Simulation summary

## Cl-doped 2H-MoSe2 (P63/mmc) with 1% of Se sites substituted (3.2×10²⁰ cm⁻³), bulk layered crystal, periodic array of neutral dopants, at the undoped r2SCAN+rVV10 lattice, site symmetry 3m
r²SCAN+rVV10 results
remark: not checked against measurements; another form is close in energy, and other methods may prefer it
average Cl nearest-neighbor distance: 2.496 Å
displacement Δr of Cl relative to the host lattice site: 0.06 Å
net magnetisation per impurity atom: 0.11 μB
mean bond distance between the atom to be replaced and its first neighbours in the perfect host crystal: 2.530 Å

## anatase TiO2 (I41/amd) with Cl on 0.781% of the O sites (4.6×10²⁰ cm⁻³), periodic array of neutral dopants, at the undoped r2SCAN lattice, site symmetry m
r²SCAN results
remark: not checked against measurements; another form is close in energy, and other methods may prefer it
average Cl nearest-neighbor distance: 2.373 Å
smallest interatomic separation between Cl and its nearest neighbors (NN): 2.313 Å
longest Cl nearest-neighbor bond length: 2.493 Å
displacement Δr of Cl relative to the host lattice site: 0.71 Å
mean bond distance between the atom to be replaced and its first neighbours in the perfect host crystal: 1.951 Å
average relative change in lattice parameter for an unconstrained cell: 0.135 %